Calculated properties

ZnMgGeSiAs₄ [I-4], +1.2% axial strain in the [110] direction
functional: HSE06 hybrid DFT
calculated band gap: 1.66 eV